a single Ru adatom on the Cu(111) surface alloy with 25 at.% Pb in the outermost layer was studied in RPBE (remark: the same calculation in r2SCAN+rVV10 missed its lab check on metal adatoms; the adatom is metastable, as it's lower once it enters or rearranges the surface; functionals disagree on its spin; the added element's arrangement is assumed), where its adsorption energy from the free atom (negative if bound) equals -3.585 eV.

Within rev-vdW-DF2, the Sn monomer on monolayer MoS2 (remark: the same calculation in r2SCAN+rVV10 missed its lab check on metal adatoms; functionals disagree on its spin) is found to have an adsorption energy from the free atom (negative if bound) of -1.210 eV.

Within RPBE, a single Cu adatom on Ta(110) with Pt in a quarter of its top layer (remark: the same calculation in r2SCAN+rVV10 missed its lab check on metal adatoms; the added element's arrangement is assumed) is found to have an adsorption energy from the free atom (negative if bound) of -3.001 eV.

Within RPBE, a lone copper adatom on a pseudomorphic W monolayer film on Ru(0001) (remark: the same calculation in r2SCAN+rVV10 missed its lab check on metal adatoms; the added element's arrangement is assumed) is found to have an adsorption energy from the free atom (negative if bound) of -3.269 eV.

a single Ru adatom on the W(110) surface alloy with 25 at.% Pb in the outermost layer was studied in PBEsol (remark: the same calculation in r2SCAN+rVV10 missed its lab check on metal adatoms; the adatom is metastable, as it's lower once it enters or rearranges the surface; the added element's arrangement is assumed), where its adsorption energy from the free atom (negative if bound) equals -6.629 eV.

a single Hf adatom on Co(0001) was studied in RPBE (remark: the same calculation in r2SCAN+rVV10 missed its lab check on metal adatoms), where its adsorption energy from the free atom (negative if bound) equals -5.609 eV.

a C adatom on Ir(111) was studied in RPBE (remark: not checked against measurements), where its adsorption energy from the free atom (negative if bound) equals -6.851 eV.

an isolated Pt adatom on the clean, Ti-terminated TiN(111) surface was studied in rev-vdW-DF2 (remark: the same calculation in r2SCAN+rVV10 missed its lab check on metal adatoms), where its adsorption energy from the free atom (negative if bound) equals -7.113 eV.

Within RPBE, a single Ir adatom on 1 ML pseudomorphic Ir/Rh(111) (remark: the same calculation in r2SCAN+rVV10 missed its lab check on metal adatoms; the added element's arrangement is assumed) is found to have an adsorption energy from the free atom (negative if bound) of -4.829 eV.

Within RPBE, a Si adatom on Ag(111) (remark: not checked against measurements) is found to have an adsorption energy from the free atom (negative if bound) of -2.711 eV.

Within rev-vdW-DF2, an isolated Si adatom on clean β-Mo2N(001) (remark: not checked against measurements) is found to have an adsorption energy from the free atom (negative if bound) of -5.560 eV.

Within PBEsol, a single Cu adatom on the Mo(110) surface alloy with 25 at.% W in the outermost layer (remark: the same calculation in r2SCAN+rVV10 missed its lab check on metal adatoms; the added element's arrangement is assumed) is found to have an adsorption energy from the free atom (negative if bound) of -3.785 eV.